Computed values

When CH$_{3}$CHOH on Rh(111) at an initial Cp coverage of 1.9 nm⁻² (surface cell area 1.57 nm²) is calculated with optB88-vdW//rev-vdW-DF2 (remark: the same calculation in rev-vdW-DF2 missed its lab check on clean surfaces), the formation energy w.r.t. CH$_{4}$(g) + H$_{2}$O(g) + H$_{2}$(g) is 1.34 eV.
We ran r2SCAN meta-GGA on O_i defect in amorphous In-Ga-Zn oxide, cation ratio In:Ga:Zn = 5:1:6 (site stable as a peroxide at charge 0, O coordinated by Zn (1.97 Å) and Zn (1.99 Å), its partner O by In (2.15 Å) and In (2.24 Å), with E$_{F}$ at the CBM and the chemical potential taken from ½O$_{2}$) (remark: a learned potential made the glass; not checked against measurements, and a related check on crystals missed; one site in one model; includes a lasting rearrangement of the glass) and found that its E$_{f}$ (q = -2) is -0.19 eV.